Computed values

Within revPBE, a sheet of NiO is found to have a work function Φ of 4.45 eV.

Within DFT-PBE, BaCaZr2O6 in Amm2 is found to have a lowest optical phonon frequency at Γ (imaginary shown as negative) of -89.30 cm-1 and a mean electronic dielectric constant ε_∞ of 4.626.